Calculations on an O atom (bonded to 3 In; 3.10 Å from the defect) at an O vacancy (charge 0; the missing O was bonded to 3 Ga; nearest metals Ga at 1.4 Å, Ga at 1.6 Å, Ga at 2.3 Å, In at 3.2 Å and In at 3.7 Å) in a-InGaO (In:Ga = 1:2) with HSE06 on r2SCAN geometries (remark: such values missed their lab check; a learned potential made the glass; includes a lasting rearrangement of the glass) yield a C_Q(¹⁷O) of 5.69 MHz.